Calculated properties

Aurivillius-phase Ta2Bi2SrO9 [Cmc21, #36], Sn on the Ta site | r2SCAN (remark: this charge state isn't settled) | distance from the Sn atom to its nearest neighbour, O (charge 0) 2.02 Å | displacement of the Sn atom from the lattice site (charge 0) 0.05 Å
a-In–Ga–Zn–O with cation ratio In:Ga:Zn = 1:1:4, In atom (bonded to 4 O; 3.29 Å from the defect) at interstitial H (charge -1; as H on metal; nearest metals Zn at 1.9 Å, In at 1.9 Å, Zn at 2.2 Å, Zn at 2.5 Å and Zn at 3.2 Å) | LAK on r2SCAN geometries (remark: such values missed their lab check, which had only other elements; a learned potential made the glass; usually not the lowest form at this charge; includes a lasting rearrangement of the glass; the sign means little, as η is near 1) | quadrupole coupling C_Q of ¹¹⁵In 78 MHz
TaC [Fm-3m], free-standing 1.16 nm thick (111) film, 9 atomic layers, both faces Ta-terminated, 300 K, current along [1-21] | PBEsol + non-self-consistent spin-orbit coupling on rescaled r2SCAN geometries (remark: not checked against measurements) | ballistic conductance per width (Fermi level shifted by -0.2 eV) 7.92 G₀/nm | ballistic conductance per width (Fermi level shifted by -0.1 eV) 6.33 G₀/nm | ballistic conductance per width (Fermi level shifted by +0.1 eV) 7.58 G₀/nm | ballistic conductance per width (Fermi level shifted by +0.2 eV) 8.21 G₀/nm
SiHI2 adsorbed on the Br-precovered (6.4 nm⁻²), Si-terminated (112) surface of tetragonal WSi2, supercell area of 1.24 nm² | rev-vdW-DF2 (remark: this method missed its lab check on clean surfaces; the surface itself rearranges; the layer rearranges into a higher form than its reference, and a lower one may exist; an adsorbed state may be short-lived; the layer has a lower arrangement that the search missed) | change in adsorption energy from the clean surface (positive if weaker) 1.21 eV
CdBr2 (solid), layered structure, space group R-3m, 1 formula unit per primitive cell | r2SCAN+rVV10//rev-vdW-DF2 (remark: the same calculation in rev-vdW-DF2 missed its lab check on differences between like compounds; melting and decomposition are ignored; the volume may be wrong, to judge by measurements) | log10 of the vapor pressure in Pa (25 °C) -17.2 | log10 of the vapor pressure in Pa (350 °C) -1.2 | log10 of the vapor pressure in Pa (400 °C) -0.1 | log10 of the vapor pressure in Pa (450 °C) 0.8 | sublimation temperature at a vapor pressure of 1 Torr 810 K
elementary step RuCl2(CO)2* → RuCl2(CO)* + CO* on RuAl(110) with mixed Al/Ru termination | harmonic transition-state theory on r2SCAN+rVV10//rev-vdW-DF2 (remark: the same calculation in rev-vdW-DF2 missed its lab check on barriers; an earlier saddle may be higher; the slab's lower magnetic state isn't used) | log10 of the forward rate constant in s⁻¹ (200 °C) 8.6 | log10 of the forward rate constant in s⁻¹ (300 °C) 9.3 | log10 of the forward rate constant in s⁻¹ (400 °C) 9.9 | log10 of the backward rate constant in s⁻¹ (300 °C, per site at unit coverages) 9.6
P at an Ti site in a-TiSi, site-averaged | r2SCAN (remark: not checked against measurements; a learned potential made the glass) | substitution energy (against bulk P and bulk Ti) 1.27 eV
Ti [P63/mmc], free-standing 1.39 nm thick (0001) film, 6 atomic layers | r2SCAN (remark: not checked against measurements; magnetic here, unlike the bulk, perhaps spuriously) | excess energy over the bulk crystal (0 K) 0.308 eV/atom | excess energy per nominal surface area (0 K) 1.98 J/m²
Si0.5Ge0.5(100) dimer row with OH on Si and H on Ge in every dimer, alternating side to side, band of the bend of OH bonded to Si (mixed with the Si-O stretch of OH bonded to Si; 2 modes per cell) at the reacting site after the step O-H* + HfCl4 → O-HfCl3* + HCl, 1.2 nm² surface cell | PBEsol (remark: one random arrangement of the alloy; the product may have lower forms) | harmonic wavenumber (intensity-weighted mean) 770 cm-1
amorphous SrTiO3, reaction Ti-O + H2 → Ti-H + H-O of one molecule with one Ti-O bond, at one 1.84 Å bond picked for a low product, with the attacked Ti bonded to 5 O, and the leaving O to 1 Ti and 4 Sr at angles of 89°, 95°, 105° and 159° to the bond | r2SCAN+rVV10 (remark: a learned potential made the glass; other bonds change too) | zero-point correction to the energy of the molecule beside the bond before it reacts (relative to the free gas and the empty glass) 0.18 eV
a-In–Ga–Zn–O with cation ratio In:Ga:Zn = 1:4:1, O atom (bonded to 3 Ga; to 3 Ga and 1 Zn without the defect; 2.11 Å from the defect) at interstitial H (charge -1; as a hydroxyl; nearest metals Zn at 2.3 Å, Ga at 2.3 Å, In at 2.5 Å, Ga at 2.8 Å and Ga at 3.0 Å) | r2SCAN (remark: such values missed their lab check; a learned potential made the glass; metals trap two of the electrons, and in HSE06 such forms are almost never as stable as charge +1) | quadrupole coupling C_Q of ¹⁷O 4.59 MHz | field-gradient asymmetry η 0.38
a single N adatom on Ir(110) | transition-state theory on PBEsol (remark: the same calculation in r2SCAN+rVV10 missed its lab check on barriers) | rate per path of hopping in the easiest direction (25 °C) 9.1e-08 s⁻¹ | rate per path of hopping in the easiest direction (100 °C) 0.0011 s⁻¹ | rate per path of hopping in the easiest direction (250 °C) 48 s⁻¹ | rate per path of hopping in the easiest direction (400 °C) 18000 s⁻¹
(Ca, W)-codoped t-HfO2 (P42/nmc) with dopants on 3.12% and 3.12% of cation sites, respectively, zero stress, one Hf30CaWO64 special quasirandom structure (SQS) | r2SCAN+rVV10 (remark: not checked against measurements; the tetragonal cell is distorted, and is tetragonal only on average) | Hill bulk modulus 200 GPa | Hill shear modulus 57 GPa
aqueous [CdBr(H2O)5]⁺, distorted octahedral, singlet | B3LYP-D4/C-PCM with no outer waters | O-H bond length of the most positive H 0.971 Å | zero-point energy 314.4 kJ/mol | coordination number of Cd 6
single Mo adatom on Al(111) with 0.25 ML In substituted into the top layer | r2SCAN+rVV10 (remark: not checked against measurements; the adatom is metastable, as it's lower once it enters or rearranges the surface; functionals disagree on its spin; the added element's arrangement is assumed) | hopping diffusion barrier in the easiest direction 0.726 eV | barrier for exchange with a surface atom 0.732 eV
metathesis reaction ReF6 + AlH3 → ReHF5 + AlH2F in the gas phase | transition-state theory with Eckart tunneling on PBE0-D3(BJ)//ωB97X-D3(BJ) (remark: not checked against measurements; overstated, as the saddle lies below the reactants; strong spin-orbit coupling is left out) | log10 of the rate constant in cm³ molecule⁻¹ s⁻¹ (100 °C, high-pressure limit) -13.1 | log10 of the rate constant in cm³ molecule⁻¹ s⁻¹ (200 °C, high-pressure limit) -13.1 | log10 of the rate constant in cm³ molecule⁻¹ s⁻¹ (300 °C, high-pressure limit) -13.1 | log10 of the rate constant in cm³ molecule⁻¹ s⁻¹ (400 °C, high-pressure limit) -13.1